crystal, space group, case, functional, remark, result
ScZnAsO, R-3m, -, r2SCAN+D3(BJ), -, m_e* 0.99 m0
1T-TiS2, -, -, r2SCAN+rVV10, doubtful: the gap is so narrow that the bands may be crossed or inverted, calculated min. direct gap 0.604 eV
Y2ScNa3O6, C2/m, -, DFT-PBEsol, -, K_0 94 GPa
Ba3BrCl5, Amm2, -, DFT-r2SCAN, -, maximum phonon frequency at Γ (simulation cell) 208.0 cm⁻¹; formation energy referenced to the P-62m phases of BaBr2 and BaCl2 18.37 meV per atom
MgCdSTe, R3m, -, LDA (VWN), -, calculated energy band gap 0.60 eV
SbSeBr, P21/m, -, r2SCAN+D3(BJ), without LO-TO splitting, highest Γ-point phonon frequency 218 cm⁻¹
MgTaCo2, "P4/mmm, tetragonal", +0.8% isotropic strain within the (001) plane, HISS, -, magnetic moment 0.57 μB/atom
InB3N3As, P3m1, -, DFT-PBEsol, -, calculated energy band gap 0.00 eV